DFT results

BaIrRhCu (R3m) by DFT-PBEsol => C$_{12}$ 98.33 GPa, C$_{13}$ 18.73 GPa, C$_{33}$ 126.5 GPa, C$_{44}$ 9.79 GPa, largest on-site spin moment 0.344 Bohr magnetons, polycrystalline Poisson's ratio ν (Hill average) 0.329
CoNi2Cu (P4/mmm) by DFT-PBEsol => C$_{12}$ 88.71 GPa, C$_{13}$ 174.4 GPa, C$_{33}$ 292.5 GPa, C$_{44}$ 139.6 GPa, largest on-site spin moment 1.711 Bohr magnetons, polycrystalline Poisson's ratio ν (Hill average) 0.296